Calculated properties

## threefold-coordinated As with a dangling bond, bonded to one As, one Ga and one In, near the interface of Al2O3 on the As-terminated In0.5Ga0.5As(001) surface, 1.4 Å into the In0.5Ga0.5As from interface 2, the lower As-terminated (001) face of In0.5Ga0.5As against Al2O3, total charge +1, reaction: As-H + H in a bond of the channel → bare As + H2
HISS results
remark: one path at one site in one model; the bonds that change differ from those named; an end point may not be fully relaxed; the reactants have a lower arrangement; not checked against measurements
energy of the initial state relative to the neutral dangling bond alone, H2 in the gas and a hole at the valence edge of In0.5Ga0.5As: -0.72 eV